Computed values

Compound & Symmetry & Case & Functional & Remark & Substitution energy [eV] \\
\hline
Ge2BiInTe5 & P3m1 & Si substituting for In, 1 in 4 & r2SCAN+rVV10 & - & 1.0 \\
WC-type niobium(III) nitride & P$\bar{6}$m2 & niobium-site scandium, 1 in every 18 substituted & r2SCAN+SOC & - & 0.0 \\
orthorhombic AgCNS & - & silver-site vanadium, 1 in every 8 substituted & DFT-LDA & doubtful: it includes the strain energy of another functional's geometry & 0.2 \\
Mg7Sb & P-6m2 & Ag substituting for Mg (site 2 of 3), 1 in 42 & mBEEF & doubtful: it includes the strain energy of another functional's geometry & -0.3 \\
V$_{2}$MoIr & Fm$\bar{3}$m & iridium-site platinum, 1 in every 8 substituted & DFT-LDA & doubtful: it includes the strain energy of another functional's geometry & 0.3 \\
MoAl5 & P6322 & Nb substituting for Al (site 2 of 3), 1 in 40 & r2SCAN meta-GGA & - & 0.7 \\
BaPt$_{2}$Zn$_{4}$ & P4$_{2}$/mnm & platinum-site gold, 1 in every 8 substituted & DFT (PBEsol) & - & 0.5 \\
Sn$_{3}$Te$_{4}$ & R$\bar{3}$m & tin-site arsenic (site 2 of 2), 1 in every 12 substituted & rVV10 & - & 0.6 \\
La$_{3}$RhIn$_{3}$Si$_{2}$ & P31m & indium-site tin, 1 in every 9 substituted & r2SCAN+SOC & doubtful: it includes the strain energy of another functional's geometry & 0.2 \\
ZnTe (zinc telluride) & - & zinc-site tungsten, 1 in every 16 substituted & vdW-DF3-opt2 & doubtful: it includes the strain energy of another functional's geometry & 4.7 \\
W3Ru & Pm-3n & Zr substituting for W, 1 in 24 & r2SCAN+SOC & - & -0.3 \\
BaSrCa$_{2}$Pt & P2/m & calcium-site zirconium, 1 in every 12 substituted & PET-OMat-S (machine-learned potential) & - & 1.3 \\